## TiNbGaC (P-6m2, hexagonal)
N12 results
remark: doubtful: it includes the strain energy of another functional's geometry
ΔH_f: -0.8 eV atom⁻¹

## VIr5 (Cmmm, orthorhombic)
r²SCAN+SOC results
remark: doubtful: it includes the strain energy of another functional's geometry
ΔH_f: -0.4 eV atom⁻¹

## KSrBr3 (R-3, rhombohedral)
MACE-MPA-0 (machine-learned potential) results
ΔH_f: -2.1 eV atom⁻¹

## V2MoSe6 (C2/m, monoclinic)
LDA results
remark: doubtful: it includes the strain energy of another functional's geometry
ΔH_f: -0.7 eV atom⁻¹

## Y8C2BiSb3 (Amm2)
HSE06 results
ΔH_f: -0.9 eV atom⁻¹

## Nb4InC2Se (P-6m2, hexagonal)
r²SCAN results
ΔH_f: -0.7 eV atom⁻¹

## Ge3SeS2 (Ima2, orthorhombic)
LDA results
remark: doubtful: it includes the strain energy of another functional's geometry
ΔH_f: -0.3 eV atom⁻¹

## MgGaAlSeS2Te (P1)
HSE06 results
ΔH_f: -1.0 eV atom⁻¹

## InSb5Te9 (P31m, trigonal)
mBEEF results
remark: doubtful: it includes the strain energy of another functional's geometry
ΔH_f: -0.1 eV atom⁻¹

## ordered Si0.5Ge0.5S2 (I4_1/a, tetragonal)
HSE06+D3(BJ) results
remark: doubtful: it includes the strain energy of another functional's geometry
ΔH_f: -0.6 eV atom⁻¹

## Ca6Si2SO (C2/m, monoclinic)
PBEsol+D3 results
ΔH_f: -1.4 eV atom⁻¹

## Ag2HgSiOSe3 (Cm, monoclinic)
r²SCAN results
ΔH_f: -0.5 eV atom⁻¹

## Na5InO4 (Pmmn)
PBEsol results
ΔH_f: -1.4 eV atom⁻¹

## Mn3FeSn2F12 (C2)
PBEsol results
ΔH_f: -2.1 eV atom⁻¹

## CsRbBr2F2 (Cmcm, orthorhombic)
LAK results
remark: doubtful: it includes the strain energy of another functional's geometry
ΔH_f: -2.1 eV atom⁻¹

## Hf2Ti2Cr3N7 (R3m)
N12 results
remark: doubtful: it includes the strain energy of another functional's geometry
ΔH_f: -1.1 eV atom⁻¹

## SrRh2Sn2 (P4/nmm)
HSE06 results
remark: doubtful: it includes the strain energy of another functional's geometry
ΔH_f: -0.8 eV atom⁻¹

## Zr4NbPd3 (P4/mmm, tetragonal)
r²SCAN results
ΔH_f: -0.4 eV atom⁻¹

## KHfO3 (C2/c)
HSE06 results
remark: doubtful: it includes the strain energy of another functional's geometry
ΔH_f: -2.7 eV atom⁻¹

## Mg3YZn3 (P6_3/m, hexagonal)
HSE06 results
remark: doubtful: it includes the strain energy of another functional's geometry
ΔH_f: -0.2 eV atom⁻¹

## Mg2Cd2ZnS5 (Cm, monoclinic)
vdW-DF3-opt2 results
remark: doubtful: it includes the strain energy of another functional's geometry
ΔH_f: -1.1 eV atom⁻¹

## ZrSnTe4 (P2/m, monoclinic)
rMS-RPBEl results
remark: doubtful: it includes the strain energy of another functional's geometry
ΔH_f: -0.5 eV atom⁻¹

## Zn3S2Te (P63mc)
optPBE-vdW results
remark: doubtful: it includes the strain energy of another functional's geometry
ΔH_f: -0.7 eV atom⁻¹

## MgGePAs (I2_12_12_1, orthorhombic)
PBEsol results
ΔH_f: -0.3 eV atom⁻¹

## Cs2SnHgBr6 (R-3)
HSE06 results
ΔH_f: -1.3 eV atom⁻¹

## CaTcF6 (Fm-3m, cubic)
mBEEF results
remark: doubtful: it includes the strain energy of another functional's geometry
ΔH_f: -2.9 eV atom⁻¹

## Lu2SnTe (I-42d)
MACE-MPA-0 (machine-learned potential) results
ΔH_f: -0.4 eV atom⁻¹

## W2VReTe8 (Imm2, orthorhombic)
r²SCAN+rVV10 results
ΔH_f: -0.1 eV atom⁻¹

## Fe2IrAl3 (P4/mmm, tetragonal)
r²SCAN results
ΔH_f: -0.4 eV atom⁻¹

## Mg2Ir2Al (Immm, orthorhombic)
PET-MAD-S 1.6 (machine-learned potential) results
ΔH_f: -0.5 eV atom⁻¹

## ordered Cd0.25Hg0.75Se (P-43m, cubic)
PBEsol+D3(BJ) results
remark: doubtful: it includes the strain energy of another functional's geometry
ΔH_f: -0.2 eV atom⁻¹

## Au3Ag2BiIn2 (Fmmm, orthorhombic)
r²SCAN results
remark: doubtful: it includes the strain energy of another functional's geometry
ΔH_f: 0.0 eV atom⁻¹